| Crystal | Space group | System | Method | Remark | Theoretical band gap [eV] |
|---|---|---|---|---|---|
| Co2Ni | - | (001) film, about 10 Å thick ({100} on the underlying cubic axes), with Rh for the outermost Co | r²SCAN | - | 0.00 |
| CGe3Sn2(11-20) slab | P3m1 | 5.9 Å thin film | GGA-PBEsol | - | 0.00 |
| AuCsS(100) slab | Cmcm | 10.4 Å thin film | HISS | doubtful: the k-mesh, or the interpolation on it, may be too coarse | 3.05 |
| Ga4PdPtSc2 | Amm2 | - | HSE | - | 0.00 |
| Pd3Sn(100) slab | I4/mmm | 6.1 Å thin film | HSEsol | - | 0.00 |
| SrPtO3 | Cmcm | - | r²SCAN | - | 1.38 |
| AlLa3O(100) slab | Cmcm | 7.6 Å thin film | HSE | - | 0.00 |
| Mn4RhCo3 | I4/mmm | - | HSE | - | 0.00 |
| AgAu3Hf4Zr8 | I4/mmm | - | SCAN+rVV10 | - | 0.00 |
| Ta5Mn4Fe | P4/mmm | (110) surface, 8.6 Å film | HISS | - | 0.00 |
| ScInS3 | Cmc21 | sheet, 2 layers | HSE06+D3 | - | 3.00 |
| ordered Mg0.25Hg0.25Zn0.5Te0.5Se0.5 | C2 | - | GGA-PBEsol | - | 0.84 |
| HSe2Ta | Cm | - | r2SCAN+D3(BJ) | - | 1.87 |
| Ir4MgSc5 | P4/mmm | - | HSEsol | - | 0.00 |
| AlHfRh(001) slab | Pnma | 11.2 Å thin film | rev-vdW-DF2 | - | 0.00 |
| Ca3La2 | R-3m | (11-20) surface, 5.6 Å film | HISS | - | 0.00 |